Calculated properties

1. Ti2RhCu (P4/mmm): r²SCAN unscreened Drude plasma energy 3.10 eV, minimum unscreened plasma energy over polarizations 2.70 eV, first (lowest) plasmon energy 13.44 eV, plasmonic figure of merit −ε′/ε″ at 633 nm 0.17, solar absorptance of an opaque sample 43 %, VLT (10 nm film) 33 %